With PBEsol+DMFT, we obtain for RuRh2 [Immm] a largest lasting moment of a d shell in the paramagnet of 0.155 μB, a largest instantaneous moment of a d shell of 1.627 μB and a mass enhancement of the quasiparticles of 1.211.
Calculations on CoSF [P3m1] with PBEsol+DMFT yield a largest lasting moment of a d shell in the paramagnet of 0.000 μB and a largest instantaneous moment of a d shell of 1.372 μB.
Calculations on NiFe [Cmmm] with PBEsol+DMFT yield a largest lasting moment of a d shell in the paramagnet of 1.998 μB and a largest instantaneous moment of a d shell of 2.462 μB.
Calculations on RbMoTeO6 [P312] (+1% uniaxial strain along [0001]) with PBEsol+DMFT yield a largest lasting moment of a d shell in the paramagnet of 0.377 μB, a largest instantaneous moment of a d shell of 1.594 μB and a mass enhancement of the quasiparticles of 1.601.